Crystal; System; Method; Remark; Result
slab of Ge(111) whose top-layer atoms are each capped with one H; etch step (*Ge)SiI3 + HF(g) + H2O(g) → *GeH + H2O(g) + SiI3F(g) (HF breaking the last Si-Ge back bond, with H2O as the proton's relay), 1.25 nm² surface cell; r2SCAN+rVV10; "its k-points omit Γ, so the gap may be too wide; the saddle covers only part of the step"; calculated gap of the thin slab with its surface states (at the transition state) 0.77 eV
α-cristobalite SiO2(101) with 4.9 single silanols per nm²; "etch step (*O)SiF3 + PF3(g) → *OPF2 + SiF4(g) (PF3 breaking the last Si-O back bond; once the site has reacted with 2 HF), 1.63 nm² cell"; HSE06-D3(BJ)//r2SCAN+rVV10; -; "calculated gap of the thin slab with its surface states (before the step) 7.74 eV; highest occupied level of the slab (before the step, relative to vacuum) -9.18 eV; lowest unoccupied level of the slab (before the step, relative to vacuum) -1.44 eV; calculated gap of the thin slab with its surface states (after the step, with any gaseous product gone) 6.84 eV; highest occupied level of the slab (after the step, with any gaseous product gone, relative to vacuum) -8.18 eV; lowest unoccupied level of the slab (after the step, with any gaseous product gone, relative to vacuum) -1.34 eV"
Si(100)-(2×1), with one F on each dimer atom; "etch step (*Si)SiF3 + Cl2(g) → *SiCl + SiClF3(g) (Cl2 breaking the last Si-Si back bond; once the site has reacted with 2 F2), 1.18 nm² cell"; r2SCAN+rVV10; its k-points omit Γ, so the gap may be too wide; calculated gap of the thin slab with its surface states (before the step) 1.63 eV
β-Si3N4(0001) at surface densities of 6.0 F nm⁻² and 6.0 NH nm⁻²; "etch step (*N)2SiF2 + HF(g) → (*N)SiF3 + *NH (HF breaking the Si-N back bond; once the site has reacted with 1 HF; the site also has a dative bond to *NH2), 1.50 nm² surface cell"; HSE06-D3(BJ)//r2SCAN+rVV10; "one edge is a state of the slab's back; other bonds change too"; calculated gap of the thin slab with its surface states (with the products adsorbed) 5.00 eV